DFT results

CaPb6Ti7O21 [#99]
functional: r2SCAN+rVV10
magnetic moment: 0.00 Bohr magnetons per atom